Simulation summary

crystal & space group & theory & remark & result \\
\hline
Au2S & Cmcm & r²SCAN shifted to the HSE06 gap & - & zero-frequency electronic refractive index 3.13; ion-clamped dielectric constant 9.77; n at 589 nm 3.59; Δn(λ → ∞) 0.315; birefringence at 589 nm 0.222; threshold energy for direct absorption of 1 per micrometer 1.13 eV \\
Sr2AgSn3 & Pmm2, No. 25 & DFT-r2SCAN & - & imaginary dielectric function ε2 (interband only) at 0.5 eV 17; imaginary dielectric function ε2 (interband only) at 0.75 eV 18; imaginary dielectric function ε2 (interband only) at 1 eV 11; imaginary dielectric function ε2 (interband only) at 1.25 eV 15; imaginary dielectric function ε2 (interband only) at 1.5 eV 13; imaginary dielectric function ε2 (interband only) at 2 eV 20 \\
CoRh2TeO8 & Cmmm, No. 65 & r²SCAN+U & - & D(EF) with spin-orbit interaction 0.05 per eV per atom \\
Sr7Pd2Ag2 & Imm2, No. 44 & DFT-r2SCAN & metallic, and in good metals electrons carry most of the heat & ratio of bulk to shear moduli (K/G) 2.37; longitudinal wave speed cL 2.98 km s⁻¹; transverse elastic wave velocity vt 1.55 km s⁻¹; vm 1.73 km s⁻¹; Debye temperature (ΘD) 158 K; minimum lattice thermal conductivity 0.32 W/m·K \\
Ni3Cu & Imm2, No. 44 & DFT-r2SCAN & - & shortest Ni–Ni distance 2.46 angstrom; NN Ni–Cu separation 2.47 angstrom \\
NaFeAmWO6 & P2_1, No. 4 & r²SCAN+U & - & average net Bader charge per Na atom 0.89 e; average net Bader charge per Fe atom 1.52 e; average net Bader charge per Am atom 2.12 e; average net Bader charge per W atom 3.14 e; average net Bader charge per O atom -1.28 e \\
CuIn2S3Cl & R-3m, No. 166 & DFT-r2SCAN & - & magnitude of the S quadrupole coupling constant 0.793 MHz; highest NQR transition frequency for S 0.400 MHz; EFG tensor eigenvalue Vzz for Cl 1.36 ×10²¹ V/m²; asymmetry parameter of the electric field gradient at Cl 0.00; magnitude of the Cl quadrupole coupling constant 2.68 MHz; highest NQR transition frequency for Cl 1.34 MHz \\
Y3Rh2Pd & P4/mmm, No. 123 & DFT-r2SCAN & - & C11 142 GPa; C12 101 GPa; C13 84.8 GPa; C33 159 GPa; C44 35.8 GPa; C66 32.6 GPa \\
LaYCo4B4 & P4/mmm, No. 123 & DFT-r2SCAN & - & Fermi-level DOS projected onto La 5d orbitals (per eV per La atom) 0.59; Fermi-level DOS projected onto La 4f orbitals (per eV per La atom) 0.11; Fermi-level DOS projected onto Y 4d orbitals (per eV per Y atom) 0.46; Fermi-level DOS projected onto Co 3d orbitals (per eV per Co atom) 0.44; Fermi-level DOS projected onto B 2p orbitals (per eV per B atom) 0.17 \\
C15H10F5NO & Cc, No. 9 & r²SCAN+rVV10 & - & 2p orbital population per C atom (occupied states) 2.6; carbon 2p band centre (filled states only, valence band top at zero) -4.97 eV; 1s orbital population per H atom (occupied states) 0.7; hydrogen 1s band centre (filled states only, valence band top at zero) -5.19 eV; 2p orbital population per O atom (occupied states) 4.7; oxygen 2p band centre (filled states only, valence band top at zero) -3.14 eV \\
PdAuZn4 & C2/m & DFT-r2SCAN & - & C44 59.0 GPa; C55 39.8 GPa; C66 66.1 GPa; C15 -7.6 GPa; C25 -0.4 GPa; C35 18.6 GPa \\
Nb10Ge7 & P-31m, No. 162 & DFT-r2SCAN & - & imaginary dielectric function ε2 (interband only) at 3 eV 16; imaginary dielectric function ε2 (interband only) at 5 eV 13 \\
orthorhombic NH3BH3 & - & r²SCAN+rVV10 shifted to the HSE06 gap & - & threshold energy for direct absorption of 1 per micrometer 7.70 eV; calculated blueshift of the absorption onset from the bandgap 0.28 eV; threshold energy for direct absorption of 10 per micrometer 8.11 eV; optical absorption coefficient for vertical transitions at a wavelength of 589 nm 0.00 per μm; photovoltaic efficiency limit of a 0.5 μm film from direct optical transitions 0.0 % \\
Sr3Ga4Ge2 & C2/m, No. 12 & DFT-r2SCAN & - & mean ε2 over 800–2500 nm (interband only, no Drude term) 12 \\
RbTcCl6 & R-3m, No. 166 & r²SCAN+rVV10 & - & NN Tc–Cl separation 2.32 angstrom; NN Rb–Cl separation 3.44 angstrom \\
BaPt5Au7 & Imm2 & DFT-r2SCAN & - & average volume of barium atoms by Bader partitioning 22.2 Å³; average volume of platinum atoms by Bader partitioning 17.7 Å³; average volume of gold atoms by Bader partitioning 18.8 Å³ \\